Simulation summary

Task: estimate the LDA result for a phosphorus dopant on a sulfur site (PS) in Hg4SSe3 (space group P3m1, No. 156) (1 in 4) (remark: doubtful: it includes the strain energy of another functional's geometry).
Answer: ΔE_sub 1.4 eV